Simulation summary

At the SevenNet-l3i5+D3(BJ) (machine-learned potential) level, Ba2SiTeSe3 (P21/m) shows a formation energy from the elements of -1.41 eV atom⁻¹. At the HSE06 hybrid DFT level, ScInGe (Cmcm) shows a formation energy from the elements of -0.45 eV atom⁻¹. At the HSE06 hybrid DFT level, Sc4AsSe3 (Cmmm) (remark: doubtful: it includes the strain energy of another functional's geometry) shows a formation energy from the elements of -1.75 eV atom⁻¹. According to PET-OMAD-S (machine-learned potential), Cd4Hg3Se3Te4 (R3m) has a formation energy from the elements of -0.33 eV atom⁻¹. According to r2SCAN meta-GGA, W3Al (P4/mmm) has a formation energy from the elements of 0.12 eV atom⁻¹. At the RPA@r2SCAN level, Y2GeCl2 (R-3m) shows a formation energy from the elements of -1.88 eV atom⁻¹. At the revTPSS level, Zn3Hg2S4Se (I-4m2) (remark: doubtful: it includes the strain energy of another functional's geometry) shows a formation energy from the elements of -0.46 eV atom⁻¹. At the GGA-PBEsol level, Zr3Pt3Al2Ga (Amm2) shows a formation energy from the elements of -1.05 eV atom⁻¹. At the AM05 level, Cs2LiRhF6 (P-3m1) (remark: doubtful: it includes the strain energy of another functional's geometry) shows a formation energy from the elements of -2.32 eV atom⁻¹. According to DFT-LDA, Ag2HgSnS3Se (Pm) (remark: doubtful: it includes the strain energy of another functional's geometry) has a formation energy from the elements of -0.20 eV atom⁻¹. At the PET-OMat-S (machine-learned potential) level, AlPt2Cu5 (C2/m) shows a formation energy from the elements of -0.31 eV atom⁻¹. At the DFT-LDA level, Hf2TiGeO8 (Cmmm) (remark: doubtful: it includes the strain energy of another functional's geometry) shows a formation energy from the elements of -3.20 eV atom⁻¹. According to BEEF-vdW, Hf2SnSe6 (C2/m) has a formation energy from the elements of -0.97 eV atom⁻¹. According to GGA-PBEsol, Mo6SnSi (P4/mmm) has a formation energy from the elements of 0.08 eV atom⁻¹. According to GGA-PBEsol, MgZn3Cd2S2Se4 (Cm) has a formation energy from the elements of -0.75 eV atom⁻¹. According to GGA-PBEsol, Ba4Cu2S5O (C2/m) has a formation energy from the elements of -1.56 eV atom⁻¹. At the PET-OMat-S (machine-learned potential) level, Cu2HfTe3 (Imm2) shows a formation energy from the elements of -0.26 eV atom⁻¹. At the SCAN+rVV10 level, Co2Sn3Pb (Pn-3m) (remark: doubtful: it includes the strain energy of another functional's geometry) shows a formation energy from the elements of 0.11 eV atom⁻¹. At the MS1 level, Hf4S2Se5Te (P3m1) (remark: doubtful: it includes the strain energy of another functional's geometry) shows a formation energy from the elements of -1.35 eV atom⁻¹. At the PET-OMAD-S (machine-learned potential) level, Ta3Ir2 (P4/mmm) shows a formation energy from the elements of -0.45 eV atom⁻¹. At the rVV10 level, C6H4Br2O2S (Pc) shows a formation energy from the elements of -0.21 eV atom⁻¹. According to r2SCAN meta-GGA, LaLuAl2O6 (R32) has a formation energy from the elements of -3.62 eV atom⁻¹. According to HSE06 hybrid DFT, Cs3Rb2AuBiSb (R3m) has a formation energy from the elements of -0.49 eV atom⁻¹. According to MS1, LaYZn2Ga2 (P-3m1) (remark: doubtful: it includes the strain energy of another functional's geometry) has a formation energy from the elements of -0.63 eV atom⁻¹. According to DFT-LDA, P2Se3 (P-3m1) has a formation energy from the elements of 0.00 eV atom⁻¹. At the SevenNet-0 (machine-learned potential) level, Mg3S2Te (P63mc) shows a formation energy from the elements of -1.19 eV atom⁻¹. At the GGA-PBEsol level, Pb2Zn2SSe3 (R3m) shows a formation energy from the elements of -0.46 eV atom⁻¹. According to DFT-LDA, Al5N3As2 (I4/mmm) (remark: doubtful: it includes the strain energy of another functional's geometry) has a formation energy from the elements of -0.58 eV atom⁻¹. At the r2SCAN meta-GGA level, Sn3Si6C (Imm2) shows a formation energy from the elements of 0.37 eV atom⁻¹. According to HSE06 hybrid DFT, WTaMoCo5 (Cm) has a formation energy from the elements of 0.50 eV atom⁻¹. At the r2SCAN meta-GGA level, Sc4Ta2O11 (P-1) shows a formation energy from the elements of -3.58 eV atom⁻¹. At the PET-MAD-S 1.6 (machine-learned potential) level, Pb3Cd2Te5 (R-3m) shows a formation energy from the elements of -0.48 eV atom⁻¹.